First-principles data

zinc blende indium arsenide, Ca-on-In substitution, q = -1 | r²SCAN | Ca displacement from the ideal lattice site: 0.01 Å